DFT results

Compound; Case; Functional; Zr–F distance (bond broken in the reaction) [Å]; Mayer bond order of the Zr–F bond broken in the reaction; H–N distance (bond broken in the reaction) [Å]; Mayer bond order of the H–N bond broken in the reaction; Zr-N bond distance (bond that forms during the reaction) [Å]; MBO(Zr–N) for the bond formed during the reaction
the reactant complex of the gas-phase protolysis Zr(NH2)F3 + NH3 → Zr(NH2)2F2 + HF; singlet; ωB97X-D3(BJ); 1.94; 0.85; 1.02; 0.97; 2.44; 0.29